Simulation summary

PBEsol gives Cs6Y2ScAs3Se3 (space group P-62m) a density of 3.973 g/cm³, a mean distance to the nearest neighbour of 3.062 Å, a lattice constant a of 8.066 Å, a lattice constant c of 10.99 Å, a mean distance from Y to its 3 nearest neighbours of 2.743 Å and a mean distance from Sc to its 3 nearest neighbours of 2.584 Å.
PBE predicts that the Hf-Al-Ga compound Hf8AlGa3 (space group P422) has a density of 11.54 g/cm³, a mean distance to the nearest neighbour of 2.791 Å, a lattice constant a of 6.731 Å, a lattice constant c of 5.284 Å, a mean distance from Ga to its 10 nearest neighbours of 2.825 Å and a mean distance from Al to its 10 nearest neighbours of 2.833 Å.
PBEsol gives CdMgAl3GaO8 (space group R3m) a density of 4.809 g/cm³, a mean distance to the nearest neighbour of 1.946 Å, a lattice constant a of 5.844 Å, a lattice constant c of 14.55 Å, a mean distance from Ga to its 6 nearest neighbours of 2.001 Å and a mean distance from Al to its 6 nearest neighbours of 1.934 Å.
PBEsol gives InGa4P5 (indium gallium phosphide) (space group I-4) a density of 4.331 g/cm³, a mean distance to the nearest neighbour of 2.373 Å, a lattice constant a of 8.726 Å, a lattice constant c of 5.525 Å and a mean distance from P to its 4 nearest neighbours of 2.393 Å.
PBE predicts that In6C3TeS2 (space group Cm) has a density of 5.540 g/cm³, a mean distance to the nearest neighbour of 2.324 Å, a lattice constant a of 6.727 Å, a lattice constant b of 11.67 Å, a lattice constant c of 7.347 Å and a β of the conventional cell of 107.7 °.
PBEsol predicts that Be2Zn6S6TeSe (space group Pm) has a density of 4.333 g/cm³, a mean distance to the nearest neighbour of 2.294 Å, a lattice constant a of 6.560 Å, a lattice constant b of 3.790 Å, a lattice constant c of 12.66 Å and a β of the conventional cell of 100.0 °.
PBE gives B4SbAs3 (space group P-43m) a density of 5.377 g/cm³, a mean distance to the nearest neighbour of 2.125 Å, a lattice constant a of 4.938 Å, a mean distance from As to its 4 nearest neighbours of 2.112 Å and a mean distance from Sb to its 4 nearest neighbours of 2.221 Å.
PBEsol gives In2Al2P3As (space group Pm) a density of 3.992 g/cm³, a mean distance to the nearest neighbour of 2.440 Å, a lattice constant a of 7.008 Å, a lattice constant b of 4.047 Å, a lattice constant c of 13.45 Å and a β of the conventional cell of 100.0 °.
PBEsol predicts that ZnSiO3 ilmenite has a density of 5.200 g/cm³, a mean distance to the nearest neighbour of 1.819 Å, a lattice constant a of 4.765 Å, a lattice constant c of 13.78 Å and a mean distance from Si to its 6 nearest neighbours of 1.798 Å. In experiments on it, the density is 5.253 g/cm³ (ilmenite, X-ray density, powder X-ray diffraction) and a = 4.746, c = 13.757 Å (ilmenite).
PBE gives HfGeSi4N8 (space group I-4) a density of 5.141 g/cm³, a mean distance to the nearest neighbour of 1.778 Å, a lattice constant a of 6.778 Å, a lattice constant c of 6.686 Å, a mean distance from Ge to its 4 nearest neighbours of 1.915 Å and a mean distance from Hf to its 4 nearest neighbours of 2.018 Å.
r2SCAN gives SnPb3Se4 (tin lead selenide) (space group Pm-3m) a density of 7.569 g/cm³, a mean distance to the nearest neighbour of 3.071 Å, a lattice constant a of 6.142 Å, a mean distance from Pb to its 6 nearest neighbours of 3.071 Å and a mean distance from Sn to its 6 nearest neighbours of 3.071 Å.
PBEsol predicts that Ti4Ni4SiGe3 (space group P-43m) has a density of 6.451 g/cm³, a mean distance to the nearest neighbour of 2.403 Å, a lattice constant a of 5.573 Å, a mean distance from Si to its 4 nearest neighbours of 2.382 Å and a mean distance from Ge to its 4 nearest neighbours of 2.424 Å.
PBE predicts that Pb4SnSeTe3S (space group Imm2) has a density of 7.444 g/cm³, a mean distance to the nearest neighbour of 3.088 Å, a lattice constant a of 4.462 Å, a lattice constant b of 6.401 Å, a lattice constant c of 22.52 Å and a mean distance from Te to its 6 nearest neighbours of 3.239 Å.
PBEsol predicts that In2Ga2AsP3 (space group Fmm2) has a density of 4.789 g/cm³, a mean distance to the nearest neighbour of 2.428 Å, a lattice constant a of 8.039 Å, a lattice constant b of 8.066 Å, a lattice constant c of 11.48 Å and a mean distance from As to its 4 nearest neighbours of 2.528 Å.
PBE gives Cd3CoSeS3 (space group Amm2) a density of 4.776 g/cm³, a mean distance to the nearest neighbour of 2.465 Å, a lattice constant a of 4.112 Å, a lattice constant b of 8.267 Å, a lattice constant c of 11.69 Å and a mean distance from S to its 4 nearest neighbours of 2.510 Å.
PBE predicts that Al2InGaO6 (aluminum indium gallium oxide) (space group R3) has a density of 5.549 g/cm³, a mean distance to the nearest neighbour of 1.926 Å, a lattice constant a of 5.069 Å, a lattice constant c of 13.49 Å, a mean distance from In to its 6 nearest neighbours of 2.201 Å and a mean distance from Al to its 6 nearest neighbours of 1.955 Å.
PBEsol gives MoO3 (molybdenum oxide) (space group P6/mmm) a density of 4.019 g/cm³, a mean distance to the nearest neighbour of 1.895 Å, a lattice constant a of 7.375 Å, a lattice constant c of 3.789 Å and a mean distance from Mo to its 6 nearest neighbours of 1.896 Å. As measured, MoO3 (Pnma) has a density of 4.7 g/cm³ (given as relative density).
PBE+D3(BJ) gives Bi3SbTe6 (space group Pm) a density of 7.491 g/cm³, a mean distance to the nearest neighbour of 3.061 Å, a lattice constant a of 7.548 Å, a lattice constant b of 4.345 Å, a lattice constant c of 10.52 Å and a β of the conventional cell of 103.4 °.
PBE predicts that the Fe-Co-Ni-Pt compound Fe7Co5NiPt (space group Amm2) has a density of 9.299 g/cm³, a mean distance to the nearest neighbour of 2.456 Å, a lattice constant a of 2.815 Å, a lattice constant b of 4.097 Å, a lattice constant c of 29.08 Å and a mean distance from Ni to its 14 nearest neighbours of 2.683 Å.
PBEsol gives ZnHgS2 (space group P-4m2) a density of 6.187 g/cm³, a mean distance to the nearest neighbour of 2.387 Å, a mean distance from Zn to its 4 nearest neighbours of 2.338 Å and a mean distance from Hg to its 4 nearest neighbours of 2.534 Å.
PBE predicts that Ba2HfZrS3O3 (space group Cmmm) has a density of 5.603 g/cm³, a mean distance to the nearest neighbour of 2.450 Å, a mean distance from O to its 2 nearest neighbours of 2.179 Å and a mean distance from S to its 2 nearest neighbours of 2.512 Å.
PBEsol gives Ag4AlGa3O8 (silver aluminum gallium oxide) (space group R-3m) a density of 7.066 g/cm³, a mean distance to the nearest neighbour of 1.985 Å, a lattice constant a of 5.925 Å, a lattice constant c of 18.45 Å, a mean distance from Ga to its 6 nearest neighbours of 1.994 Å and a mean distance from Al to its 6 nearest neighbours of 1.933 Å.
PBEsol predicts that tetragonal perovskite SrHfO3 has a density of 7.763 g/cm³, a mean distance to the nearest neighbour of 2.170 Å, a lattice constant a of 5.708 Å, a lattice constant c of 8.250 Å and a mean distance from Hf to its 6 nearest neighbours of 2.065 Å. As measured, SrHfO3 (orthorhombic perovskite, Pnma) has a density of 7.6 g/cm³.
r2SCAN gives CdMg2ZnS3Se (space group Cm) a density of 3.581 g/cm³, a mean distance to the nearest neighbour of 2.419 Å, a lattice constant a of 8.105 Å, a lattice constant b of 8.096 Å, a lattice constant c of 5.675 Å and a β of the conventional cell of 90.28 °.
PBE predicts that CoIrPt4Ni2Si8 (space group Cm) has a density of 10.13 g/cm³, a mean distance to the nearest neighbour of 2.371 Å, a lattice constant a of 10.83 Å, a lattice constant b of 6.986 Å, a lattice constant c of 8.041 Å and a β of the conventional cell of 132.2 °.
PBEsol gives ZrSiGeO6 (space group P2) a density of 2.912 g/cm³, a mean distance to the nearest neighbour of 1.699 Å, a lattice constant a of 5.325 Å, a lattice constant b of 6.127 Å, a lattice constant c of 5.654 Å and a β of the conventional cell of 117.1 °.
r2SCAN predicts that Al2PO5 (space group P-1) has a density of 3.523 g/cm³, a mean distance to the nearest neighbour of 1.653 Å, a lattice constant a of 4.700 Å, a lattice constant b of 5.920 Å, a lattice constant c of 6.357 Å and a mean distance from Al to its 5 nearest neighbours of 1.989 Å.
r2SCAN predicts that Sc3AlIn2N6 (scandium aluminum indium nitride) (space group C2/m) has a density of 5.795 g/cm³, a mean distance to the nearest neighbour of 2.201 Å, a lattice constant a of 16.53 Å, a lattice constant b of 3.178 Å, a lattice constant c of 5.492 Å and a β of the conventional cell of 109.2 °.
PBE gives Na2TaSbO6 (space group P21/c) a density of 6.175 g/cm³, a mean distance to the nearest neighbour of 2.075 Å, a lattice constant a of 5.499 Å, a lattice constant b of 5.558 Å, a lattice constant c of 9.563 Å and a β of the conventional cell of 125.1 °.
PBE predicts that HgZn7Se8 (space group Pm) has a density of 5.477 g/cm³, a mean distance to the nearest neighbour of 2.496 Å, a lattice constant a of 7.101 Å, a lattice constant b of 4.090 Å, a lattice constant c of 13.47 Å and a β of the conventional cell of 90.05 °.
PBEsol predicts that Hf5ZrAlGaN2 (space group Cm) has a density of 11.30 g/cm³, a mean distance to the nearest neighbour of 2.341 Å, a lattice constant a of 11.28 Å, a lattice constant b of 3.304 Å, a lattice constant c of 8.736 Å and a β of the conventional cell of 90.02 °.
PBEsol predicts that Al2InGa3Sb6 (aluminum indium gallium antimonide) (space group P31m) has a density of 5.152 g/cm³, a mean distance to the nearest neighbour of 2.668 Å, a lattice constant a of 7.565 Å, a lattice constant c of 7.208 Å, a mean distance from In to its 4 nearest neighbours of 2.802 Å and a mean distance from Al to its 4 nearest neighbours of 2.657 Å.